PET-MAD-S 1.6+D3(BJ) (machine-learned potential) gives a nanosheet of ordered W₀.₅Mo₀.₅S₂ (Cm, no. 8) (2 layers) a cleaving energy of 0.5 J m-2. WC predicts that the Si₃GeSn₂ (112̄0) surface (P3m1, no. 156) (6.1 Å film, hydrogen-capped) has a calculated E_g^dir of 1.393 eV. rVV10 predicts that the neutral V_Br defect (site 3 of 3) in SbOBr₃ (C2/m, no. 12) (30-atom cell) (remark: doubtful: the average over energy may be far from the value at the Fermi level itself, and can even change the other way) has a density of states N(E) averaged over approximately E_F ± 0.4 eV of 0.364 states/eV per atom. DFT (PBE) gives the Ga_Sn defect in Mn₃Sn (P6₃/mmc, no. 194) (1 in 6) (remark: doubtful) a density of states N(E) averaged over approximately E_F ± 0.4 eV of 1.087 states/eV per atom and a spin polarisation near the Fermi level of 24.53 %. PBE+D3(BJ) gives a sheet of α-AgF2 (Pbca) (2 layers) a vacuum work function of 6.9 eV. MACE-MPA-0 (machine-learned potential) gives LiSbTiSnO₆ (R3, no. 146) an elastic constant C44 of 39.73 GPa, a highest Γ-point phonon frequency of the simulation cell of 675.9 cm⁻¹, a Poisson's ratio (Hill) of 0.315, a longitudinal acoustic velocity (polycrystalline average) of 5.118 km/s, a polycrystalline shear wave velocity of 2.661 km/s and a Debye temperature derived from elastic moduli of 384.3 K. PET-MAD-S 1.6 (machine-learned potential) predicts that the neutral V_C defect (next to 3 Si and 1 Ti) in TiSiC₂ (R3m, no. 160) (64-atom cell, from the pure elements) has a ΔE_f of 1.6 eV. SevenNet-l3i5 (machine-learned potential) gives the In_Si defect (next to 5 Si and 5 W) in ordered W₀.₇₅Mo₀.₂₅Si₂ (Pmmm, no. 47) (1 in 16) a substitution energy of 2.8 eV. DFT (PBEsol) gives PbSn₃O₈ (Cmmm, no. 65) a bulk modulus B_0 of 177 GPa. DFT-LDA predicts that Al substituting for Ge in Ti3VSi2Ge2 (Pmmm) (under -1.6% of biaxial strain in the (001) plane (on the ordered crystal's own axes), 25% Al) has a density of states N(E) averaged over approximately E_F ± 0.4 eV of 0.727 states/eV per atom. DFT (PBEsol) gives the Hf₂GaSi (100) surface (Pmn2₁, no. 31) (5.6 Å film) (remark: doubtful) a minimum interatomic distance of 2.452 Å. vdW-DF-C09 gives the (010) face of lautite (CuAsS) (Pnma, no. 62) (7.7 Å film) a vacuum work function of 5.2 eV.